{"compound": "a free-standing (112) film of 8 cation layers cut from tetragonal (P42/nmc) ZrO2", "system": "indexed on a 3.6 × 3.6 × 5.2 Å cell, with 1 × (O replaced by NH) on each face per 37 Å² cell", "method": "r2SCAN+rVV10", "remark": "not checked against measurements; the bare film is only metastable; sensitive to the arrangement of H", "ionization potential change ΔI compared with the bare slab (bulk valence band top to vacuum level, both faces averaged) [eV]": -0.55}
{"compound": "slab model of the orthorhombic Pca21 HfO2 (101) surface (free-standing, 8 cation layers)", "system": "polar axis c, at -1.5% biaxial strain, with 1 × (OH⁻ added on the positive face and H⁺ added on the negative face) per 35 Å² cell", "method": "HSE06 on r2SCAN+rVV10 geometries", "remark": "not checked against measurements; the bare film is only metastable; sensitive to the arrangement of H", "ionization potential change ΔI compared with the bare slab (bulk valence band top to vacuum level, both faces averaged) [eV]": -0.52}